First-principles data

At the PBE level, CuNb2MoCo8 (P-4m2) (on the lattice of TiNb2MoCo8) shows a density of states within about 0.4 eV of the Fermi level of 1.388 states/eV per atom, a spin polarisation near the Fermi level of -30.83 % and a largest spin moment on one atom of 1.267 μB.

According to PBE, NbVSe4 (Pmma, orthorhombic) has a density of states within about 0.4 eV of the Fermi level of 0.522 states/eV per atom, a spin polarisation near the Fermi level of 60.52 %, a shear modulus (Hill average) of 8.51 GPa, a Young's modulus (Hill average) of 23.61 GPa and a largest spin moment on one atom of 1.317 μB.

According to PBE, Mo3TiS5Te3 (P3m1, trigonal) has a density of states within about 0.4 eV of the Fermi level of 0.325 states/eV per atom, a largest spin moment on one atom of 0.001 μB and a spin polarisation near the Fermi level of 5.93 %.

According to revTPSS, PdPt2Co9 (P4/mmm, tetragonal) has a density of states within about 0.4 eV of the Fermi level of 1.058 states/eV per atom, a spin polarisation near the Fermi level of -69.23 % and a largest spin moment on one atom of 1.872 μB.

According to PBEsol, anti-Th3P4-type La4Sb3 (remark: doubtful) has a density of states within about 0.4 eV of the Fermi level of 0.944 states/eV per atom.

According to PBE, Pu2C3-type La2C3 has a density of states within about 0.4 eV of the Fermi level of 0.662 states/eV per atom.

According to PBEsol, Nb8As3P5 (Cm, monoclinic) (remark: doubtful: the average over energy may be far from the value at the Fermi level itself, and can even change the other way) has a density of states within about 0.4 eV of the Fermi level of 0.269 states/eV per atom.

At the SCAN level, Ni3CoSi2 (Pmc2_1, orthorhombic) ([100], [010] shear strain component = +1.5%) shows a density of states within about 0.4 eV of the Fermi level of 0.487 states/eV per atom.

According to PBEsol, WSiC2 (Pm, monoclinic) (ε_[010] = +1.5%, uniaxial) has a density of states within about 0.4 eV of the Fermi level of 0.353 states/eV per atom.

According to PBE, RhRu5 (P-3m1, trigonal) has a density of states within about 0.4 eV of the Fermi level of 0.944 states/eV per atom.

At the PBEsol level, HfCoNiSi2 (F222) (F222 order) shows a density of states within about 0.4 eV of the Fermi level of 0.645 states/eV per atom.

According to PBE, Sb4O5S5 (P-1, triclinic) has a density of states within about 0.4 eV of the Fermi level of 0.301 states/eV per atom.